Simulation summary

With r²SCAN, we obtain for beryllium substituting for iron (Be(Fe)) (site 1 of 2) in orthorhombic ferroferric oxide (Fe3O4) (Amm2) (1 out of 18) a substitution energy of -1.96 eV.

With HSE, we obtain for In substituting for Ag (4-fold site) in Ba2Ag3GaSn4 (P-4m2) (1 in 12) a substitution energy of -0.33 eV.

With r2SCAN+D3(BJ), we obtain for chlorine substituting for sulfur (Cl(S)) (site 1 of 4) in trigonal Hf4S4Se3Te (P3m1) (1 out of 12) a substitution energy of 0.15 eV.

With optB88-vdW, we obtain for nickel substituting for iron (Ni(Fe)) in tetragonal W2FeB2 (P4/mbm) (1 out of 6) (remark: doubtful: it includes the strain energy of another functional's geometry) a substitution energy of 0.17 eV.

With r2SCAN+D3(BJ)-ATM, we obtain for Cu substituting for Nb in delta′-NbN (P63/mmc) (1 in 18) a substitution energy of 3.72 eV.

With GGA-PBEsol, we obtain for Sc substituting for Ti in TiMo3 (Fm-3m) (1 in 8) a substitution energy of 1.05 eV.

Calculations on chromium substituting for calcium (Cr(Ca)) in scheelite-type calcium molybdate (1 out of 4) with TM (remark: doubtful: it includes the strain energy of another functional's geometry) yield a substitution energy of 5.42 eV.

With r²SCAN, we obtain for arsenic substituting for germanium (As(Ge)) (site 9 of 11) in triclinic SnGe11 (P1) (1 out of 33) a substitution energy of 0.62 eV.

Calculations on Cd substituting for Pd in Pt5Pd (P4/mmm) (1 in 4) with PET-OMat-S (machine-learned potential) yield a substitution energy of -0.70 eV.

With HSE, we obtain for palladium substituting for platinum (Pd(Pt)) in cubic MgIrPtZn (F-43m) (1 out of 8) a substitution energy of 0.19 eV.

Calculations on Pb substituting for Sn (site 2 of 3) in La2Ni3IrSn4 (C222) (1 in 12) with GGA-PBEsol yield a substitution energy of 0.85 eV.

Calculations on phosphorus substituting for sulfur (P(S)) (site 1 of 7) in trigonal Hf2Zr2S7Se (P3m1) (1 out of 28) with DFT-LDA (remark: doubtful: it includes the strain energy of another functional's geometry) yield a substitution energy of 2.58 eV.

Calculations on Cd substituting for Ge (next to 6 Pd and 3 Ti) in TiPdGe (P-62m) (1 in 9) with GGA-PBEsol yield a substitution energy of 1.96 eV.

Calculations on gallium substituting for tin (Ga(Sn)) (next to 1 Ge and 3 Sn) in monoclinic Sn5Ge2Si5 (Pm) (1 out of 10) with optB88-vdW (remark: doubtful: it includes the strain energy of another functional's geometry) yield a substitution energy of -0.32 eV.

Calculations on tantalum substituting for zirconium (Ta(Zr)) (site 1 of 2) in monoclinic Zr3MoRu2Si3 (Cm) (1 out of 9) with HSE yield a substitution energy of 0.80 eV.

Calculations on Sc substituting for Hf in HfTe2 (P63mc) (1 in 8) with mBEEF (remark: doubtful: it includes the strain energy of another functional's geometry) yield a substitution energy of -0.65 eV.